First-principles data

Q: What does r2SCAN+rVV10 give for the ligand transfer O* + NbCl5 → O-NbCl4* + Cl*, which hands Cl to a top Y atom (originally bonded to 5 O) on bare bixbyite Y2O3(111) (1.94 nm² cell) (remark: the ligand ends on another atom)?
A: The Cl-Y separation in the product between the intended bonding partners is 4.46 angstrom and the length of the newly formed Nb-O bond in the product is 1.77 angstrom.